At the HSE06 hybrid DFT level, Be2Pb2PAs3 (C2) shows a mean distance from Pb to its 4 nearest neighbours of 2.670 Å.